Calculated properties

## (1̄11) facet of monoclinic HfO₂ hydroxylated to 2.3 terminal and 2.3 bridging OH sites per nm², band of the bend of CH bonded to two C (mixed with the C-C stretch of CH bonded to two C; the highest in wavenumber of 9 such; one mode per cell) at the reacting site after the step OH* + aniline → NHPh* + H2O, 1.3 nm² supercell
rev-vdW-DF2 results
remark: not checked against measurements; the product may have lower forms
infrared intensity (per cell, field normal to the surface): 15 km/mol

## C–Rb pair (neutral atoms, isolated), lowest state found, referenced to the free atoms
scalar-relativistic r²SCAN results
remark: not checked against measurements
interaction energy (1.5 Å apart): 4.604 eV
interaction energy (1.6 Å apart): 2.925 eV
interaction energy (1.8 Å apart): 0.991 eV
interaction energy (2 Å apart): -0.756 eV
interaction energy (2.2 Å apart): -1.772 eV

## alpha-Al2O3 (R-3c), Cl on O's site next to interstitial H, charge 0
r²SCAN results
Bader charge of Al (one atom 0.8 Å from the defect's centre): 2.47 e
Bader charge of O (mean over 2 atoms 1.6 Å from the defect's centre): -1.67 e
Bader charge of O (one atom 2.4 Å from the defect's centre): -1.67 e
Bader charge of Al (one atom 2.5 Å from the defect's centre): 2.49 e
Bader charge of O (mean over 2 atoms 2.6 Å from the defect's centre): -1.67 e
Bader charge of O (one atom 2.7 Å from the defect's centre): -1.65 e

## amorphous Ta2O5 with 4.7 OH per nm², reaction [C5H7O2]* + Ru(tmm)(CO)3 → [C5H7O2]Ru(tmm)(CO)2* + CO (Ru(tmm)(CO)3 = tricarbonyl(trimethylenemethane)ruthenium) at a full inhibitor layer of acetylacetone (enol) (bound by Hacac + OH* → C5H7O2* + H2O; 3.1 per nm²), less one molecule per cell,, 1.27 nm² cell
HSE06-D3(BJ)//r²SCAN+rVV10 results
remark: not checked against measurements; one patch of a glass that a learned potential made; the slab has a lower form
transition-state energy (relative to the separated reactants): 0.92 eV
activation barrier (from the adsorbed state): 1.87 eV
reaction energy (from the separated reactants to the adsorbed products): 0.41 eV
reaction energy (from the separated reactants to the separated products): 0.63 eV

## the sublimation 1/2 Al2(C9H10NO)2(Me)4(s) → AlC11H16NO(g) (C9H10NO has SMILES [O-]C1CCCc2cccnc21), molecular crystal, space group C2, 1 formula unit per primitive cell, an ordered model of a disordered crystal
r²SCAN+rVV10//rev-vdW-DF2 results
remark: the same calculation in rev-vdW-DF2 missed its lab check on differences between like compounds
static sublimation energy (no vibrations): 166.5 kJ/mol
sublimation enthalpy at 298 K (estimated as the static energy minus 2RT): 161.5 kJ/mol

## the gas-phase ion-pair formation e⁻ + RuO2H2 → RuO2H⁺ (rearranged) + H⁻ + e⁻
PBE0-D3(BJ)//ωB97X-D3(BJ) results
remark: not checked against measurements
thermochemical threshold energy at 0 K: 11.08 eV

## reaction Ir(EtCp)(cod)* → Ir(cyclo[CCH2CH2CHCHCH2CH2CH])(EtCp)* + H* on Ir(111) precovered with 5.6 NH per nm², 1.61 nm² cell, cod: 1,5-cyclooctadiene
harmonic transition-state theory on r²SCAN+rVV10//rev-vdW-DF2 results
remark: the same calculation in rev-vdW-DF2 missed its lab check on clean surfaces' barriers; the layer has a lower arrangement that the search missed; the layer rearranges into a higher form than its reference, and a lower one may exist; the search may have missed a lower arrangement of the layer; any barrier to entering the layer is left out; may be too fast, as any rise to the separated fragments isn't counted
log10 of the reaction probability per collision from the gas (300 °C, if the layer doesn't block it): -2.3

## elementary step SiH₂F* + * → SiH₂* + F* on W(110)
harmonic transition-state theory on optB88-vdW//rev-vdW-DF2 results
remark: the same calculation in rev-vdW-DF2 missed its lab check on barriers
log10 of the forward rate constant in s⁻¹ (200 °C): 5.7
log10 of the forward rate constant in s⁻¹ (300 °C): 7.0
log10 of the forward rate constant in s⁻¹ (400 °C): 7.9
log10 of the backward rate constant in s⁻¹ (300 °C, per site at unit coverages): 8.1

## monoclinic Ga₂O₃ (β phase, C2/m) with a substitutional Sn density of 9.5×10²⁰/cm³ (2.5% of the Ga lattice sites), neutral impurity under periodic boundary conditions, site surrounded by 6 O, cell held at the undoped r2SCAN lattice, without spin-orbit coupling
r²SCAN results
remark: not checked against measurements
shift of the valence band edge on doping (aligned at the host's cores): -0.038 eV
spectral weight kept by the valence band edge: 97 %
share of the valence band edge on Sn: 0.0 %
shift of the conduction band edge on doping (aligned at the host's cores): -0.096 eV
spectral weight kept by the conduction band edge: 99 %
share of the conduction band edge on Sn: 3.3 %

## a-HfO₂/a-InGaZnO₄ interface with a nearby oxygen vacancy, 1.9 Å into the amorphous HfO2 from interface 1, total charge +2, reaction: H in the O vacancy + H on a nearby anion → the vacancy + H2
r²SCAN + transition-state theory with a kT/h prefactor results
remark: one path at one site in one model; the reactants have a lower arrangement; not checked against measurements
log10 of the zero-point-corrected forward rate per second (at 125 °C): 9.1
log10 of the zero-point-corrected forward rate per second (at 400 °C): 10.9

## gaseous Ru(CO)3(CNMe)⁻, doublet, anion of: tricarbonyl(methyl isocyanide)ruthenium
ωB97X-D3(BJ) results
shortest Ru-C distance (center to ligand): 1.880 Å
longest Ru-C distance (center to ligand): 1.917 Å
smallest C-Ru-C angle: 95 degrees
largest C-Ru-C angle: 153 degrees

## amorphous indium-zinc oxide (2:1 In:Zn), Zn atom (neighbours O at 1.97, 1.98, 1.98 and 2.01 Å; H at 1.72 Å; nearest metal Zn at 2.80 Å; 1.72 Å from the defect) at interstitial H (charge 0; as H on metal; nearest metals Zn at 1.7 Å, In at 2.3 Å, Zn at 2.4 Å, Zn at 2.6 Å and In at 3.2 Å)
LAK on r²SCAN geometries results
remark: a learned potential made the glass; the structure isn't a minimum in HSE06; the isotropic part lacks core polarization; this form is never the stable one in HSE06
isotropic ⁶⁷Zn hyperfine coupling: -64.3 MHz
principal ⁶⁷Zn hyperfine value (smallest in size): -40.5 MHz
principal ⁶⁷Zn hyperfine value (middle in size): -68.4 MHz
principal ⁶⁷Zn hyperfine value (largest in size): -84.0 MHz

## an O dangling bond (backed by two Al) with added H near the interface of amorphous Al2O3 on monolayer MoS2, 1.7 Å into the amorphous Al2O3 from interface 1
HISS results
remark: one site in one model; a lower structure may be missing; not checked against measurements
passivation reaction energy (negative if exothermic) exchanging atoms with H2 molecules (Fermi level at mid-gap of monolayer MoS2): -2.51 eV

## low-cristobalite SiO₂(101) with 4.9 single silanol groups per square nanometre, reaction O-Hf(NEtMe)3* + H2O + H2O → O-Hf(NEtMe)2(OH)* + HNEtMe + H2O (co-reactant's ligand exchange; following O-H* + Hf(NEtMe)4 → O-Hf(NEtMe)3* + HNEtMe; the grafted Hf is bonded to one O and one OH of the surface), surface cell area 1.63 nm²
ωB97M-V//r²SCAN+rVV10 results
remark: r2SCAN+rVV10 missed its lab check on barriers
activation barrier (from the adsorbed state): 0.53 eV
transition-state energy (relative to the separated reactants): -0.68 eV
reverse barrier (from the adsorbed products): 0.80 eV
overall barrier (largest rise from any state to a later one, desorption included): 1.11 eV

## β-Si₃N₄(0001) with 6.0 NH₂/nm² and 6.0 NH/nm², band of the rock of CH3 bonded to Si (mixed with the bend of NH bonded to two Si; the 3rd highest in wavenumber of 3 such; 2 modes per cell) at the reacting site after the step N-H* + SiMe3Cl → N-SiMe3* + HCl, 1.5 nm² supercell
rev-vdW-DF2 results
remark: not checked against measurements; the product may have lower forms; less sure, as it couples to atoms that were held
infrared intensity (per cell, field normal to the surface): 1.8 km/mol

## amorphous MoO₃ with an OH density of 4.1 nm⁻², as a model of native Mo oxide, reaction O-[C6H11]* + MoO2Cl2 → O-MoOCl2(O[C6H11])* at a full inhibitor layer of 3-hexyne (bound by hexyne + H* → C6H11*; 2.7 per nm²), 1.46 nm² supercell, gas pressure 10 Pa
transition-state theory on HSE06-D3(BJ)//r²SCAN+rVV10 results
remark: not checked against measurements; one patch of a glass that a learned potential made; with estimated vibrations
log10 of the rate constant of the reaction from the adsorbed state in s⁻¹ (400 °C): 3.7